DFT results

MoTe2(0001) [P6_3/mmc] covered by NaMgAs(001) [P4/nmm] | r²SCAN+rVV10 with HSE06 band edges | valence offset (film less substrate) 0.816 eV | conduction offset (film less substrate) 1.36 eV
LaRu2(110) [Fd-3m] on a SiGe(110) [F-43m] substrate | r²SCAN+rVV10 with HSE06 band edges (remark: this method failed a lab check: a barrier's change between two metals on one substrate) | electron barrier 0.857 eV | hole barrier 0.151 eV
HfSiO4 with a V3Bi overlayer | DFT (r2SCAN) (remark: a learned potential made the glass; this method failed a lab check: effective work function on HfO₂) | effective work function 4.23 eV
Ca2PI(0001) [R-3m]/BN(0001) [P6_3/mmc] stack | r²SCAN+rVV10 | work of separation 0.160 J/m² | shortest distance across 3.76 Å | interface dipole 0.0914 eV
Pd(100) [Fm-3m] on a CuRhO2(01-12) [R-3m] substrate | r²SCAN+rVV10 with HSE06 band edges (remark: this method failed a lab check: a barrier's change between two metals on one substrate) | electron barrier 1.24 eV | hole barrier 1.06 eV
Pm-3m LaAlO3(110) on F-43m BN(110) | r²SCAN+rVV10 | work of separation 1.62 J/m² | shortest distance across 1.53 Å | interface dipole -2.02 eV
Ni(001) on ZnWO4(010) (wolframite structure) | r²SCAN+rVV10 with HSE06 band edges | electron barrier 0.579 eV
Pm-3m ScPd3(110) on Ia-3 Gd2O3(110) | r²SCAN+rVV10 (remark: this method failed a lab check: work of separation) | work of separation 2.34 J/m²
K2SiF6(111) [Fm-3m]/NaCl(100) [Fm-3m] stack | r²SCAN+rVV10 | work of separation 0.200 J/m² | shortest distance across 2.74 Å | interface dipole -0.574 eV
I4/mmm Gd2BiO2(001) on F-43m ZnSe(100), fit 2 | r²SCAN+rVV10 (remark: this method failed a lab check: work of separation) | work of separation 2.07 J/m²
MgGeN2(010) [Pna2_1]/Lu2WO6(100) [P2/c] stack | r²SCAN+rVV10 | work of separation 1.47 J/m² | shortest distance across 2.04 Å | interface dipole 0.925 eV
Bi(0001) on a NaTaO3(001) (orthorhombic perovskite type) substrate | r²SCAN+rVV10 with HSE06 band edges | electron barrier 0.221 eV